First-principles data

Compound & Case & Theory & Remark & Result \\
\hline
arsenic-doped CdTe (F-43m) with a dopant concentration of 9.0×10²⁰ atoms/cm³ (6.25% of the tellurium replaced) & non-SOC calculation, ordered array of charge-neutral dopants, undoped r2SCAN+rVV10 cell parameters & HSE06 on r²SCAN geometries & not checked against measurements & energy of the VBM above the Fermi level for the undoped host at the same hole concentration, assuming rigid bands 0.206 eV; g(E_F) of the undoped host in the rigid-band model at equal hole concentration 6.9e+21 per eV per cm³ \\
AlAs (space group F-43m) doped with Zn to 1.4×10²¹ cm⁻³ (6.25% substitution of Al) & periodic neutral impurities, r2SCAN lattice of the undoped host, spin-orbit coupling neglected & TASK on r²SCAN geometries & not checked against measurements & E_V − E_F 0.200 eV; conduction band edge energy measured from the Fermi level 2.591 eV \\
copper-doped CdTe (F-43m) with a dopant concentration of 4.5×10²⁰ atoms/cm³ (3.12% of the cadmium replaced) & non-SOC calculation, ordered array of charge-neutral dopants, undoped r2SCAN+rVV10 cell parameters & LAK on r²SCAN geometries & not checked against measurements & valence band maximum relative to the Fermi level in the undoped crystal with the same hole density and a uniform neutralising background 0.125 eV \\
InAs (F-43m) with Hg on 6.25% of the In sites (1.1×10²¹ cm⁻³) & periodic array of neutral dopants, at the undoped r2SCAN+rVV10 lattice, no spin-orbit coupling & LAK on r²SCAN geometries & not checked against measurements & E_V − E_F 0.241 eV; conduction band edge energy measured from the Fermi level 0.688 eV \\
BAs (space group F-43m) doped with Ge to 1.1×10²¹ cm⁻³ (3.12% substitution of As) & periodic neutral impurities, r2SCAN lattice of the undoped host, spin-orbit coupling neglected & HSE06 on r²SCAN geometries & not checked against measurements & E_V − E_F 0.378 eV; conduction band edge energy measured from the Fermi level 2.102 eV \\
ZnTe (space group F-43m) doped with Na to 1.1×10²¹ cm⁻³ (6.25% substitution of Zn) & non-SOC calculation, ordered array of charge-neutral dopants, undoped r2SCAN+rVV10 cell parameters & HSE06 on r²SCAN geometries & not checked against measurements & E_V − E_F 0.222 eV; conduction band edge energy measured from the Fermi level 2.534 eV \\
GaSb (space group F-43m) doped with Ge to 1.1×10²¹ cm⁻³ (6.25% substitution of Sb) & non-SOC calculation, ordered array of charge-neutral dopants, undoped r2SCAN+rVV10 cell parameters & TASK on r²SCAN geometries & not checked against measurements & energy of the VBM above the Fermi level for the undoped host at the same hole concentration, assuming rigid bands 0.415 eV; g(E_F) of the undoped host in the rigid-band model at equal hole concentration 4.5e+21 per eV per cm³ \\
Si-doped GaAlAs2 (P-4m2, 1.4×10²¹ cm⁻³, 6.25% of As sites substituted) & ordered alloy, neutral dopants in a periodic supercell, undoped r2SCAN lattice parameters, without SOC & r2SCAN meta-GGA & not checked against measurements & energy of the VBM above the Fermi level for the undoped host at the same hole concentration, assuming rigid bands 0.287 eV; g(E_F) of the undoped host in the rigid-band model at equal hole concentration 7.6e+21 per eV per cm³ \\
InSb (F-43m) with Mg on 6.25% of the In sites (9.0×10²⁰ cm⁻³) & periodic array of neutral dopants, at the undoped r2SCAN+rVV10 lattice, no spin-orbit coupling & TASK on r²SCAN geometries & not checked against measurements & valence band maximum relative to the Fermi level in the undoped crystal with the same hole density and a uniform neutralising background 0.322 eV \\
2H-MoS2:Ta (P63/mmc, [Ta] = 5.8×10²⁰ cm⁻³, 3.12% of Mo sites) & bulk layered compound, periodic impurities in the neutral charge state, lattice vectors from r2SCAN+rVV10 before doping, SOC off & r²SCAN on r²SCAN+rVV10 geometries & not checked against measurements & energy of the VBM above the Fermi level for the undoped host at the same hole concentration, assuming rigid bands 0.321 eV; g(E_F) of the undoped host in the rigid-band model at equal hole concentration 2.9e+21 per eV per cm³ \\
germanium-doped GaSb (F-43m) with a dopant concentration of 2.7×10²⁰ atoms/cm³ (1.56% of the antimony replaced) & non-SOC calculation, ordered array of charge-neutral dopants, undoped r2SCAN+rVV10 cell parameters & TASK on r²SCAN geometries & not checked against measurements & E_V − E_F 0.174 eV; conduction band edge energy measured from the Fermi level 1.052 eV \\
Si3Ge in the P-4m2 structure with 2.08% substitution of Si by Cd (7.5×10²⁰ cm⁻³) & chemically ordered alloy, neutral supercell dopants, site coordinated by 2 Si + 2 Ge, host r2SCAN lattice constants, mm2 site symmetry, SOC neglected & HSE06 on r²SCAN geometries & not checked against measurements; another form is close in energy, and other methods may prefer it & valence band maximum relative to the Fermi level in the undoped crystal with the same hole density and a uniform neutralising background 0.446 eV \\
carbon-doped AlP (F-43m) with a dopant concentration of 7.6×10²⁰ atoms/cm³ (3.12% of the phosphorus replaced) & periodic neutral impurities, r2SCAN lattice of the undoped host, spin-orbit coupling neglected & TASK on r²SCAN geometries & not checked against measurements & E_V − E_F 0.123 eV; conduction band edge energy measured from the Fermi level 2.601 eV \\
diamond (Fd-3m) with B on 3.12% of the C sites (5.5×10²¹ cm⁻³) & periodic array of neutral dopants, at the undoped r2SCAN lattice, no spin-orbit coupling & r2SCAN meta-GGA & not checked against measurements & energy of the VBM above the Fermi level for the undoped host at the same hole concentration, assuming rigid bands 0.826 eV; g(E_F) of the undoped host in the rigid-band model at equal hole concentration 1.1e+22 per eV per cm³ \\
beryllium-doped GaP (F-43m) with a dopant concentration of 7.7×10²⁰ atoms/cm³ (3.12% of the gallium replaced) & periodic neutral impurities, r2SCAN lattice of the undoped host, spin-orbit coupling neglected & LAK on r²SCAN geometries & not checked against measurements & E_V − E_F 0.204 eV; conduction band edge energy measured from the Fermi level 2.448 eV \\
AlP (space group F-43m) doped with C to 1.5×10²¹ cm⁻³ (6.25% substitution of P) & periodic neutral impurities, r2SCAN lattice of the undoped host, spin-orbit coupling neglected & HSE06 on r²SCAN geometries & not checked against measurements & valence band maximum relative to the Fermi level in the undoped crystal with the same hole density and a uniform neutralising background 0.219 eV \\